| Crystal | Space group | Case | Theory | Remark | Surface energy σ [J m-2] |
|---|---|---|---|---|---|
| scandium aluminum oxide (Sc6Al2O) | #225 | (111) face, 20.2 Å film | LDA | doubtful: it includes the strain energy of another functional's geometry | 1.6 |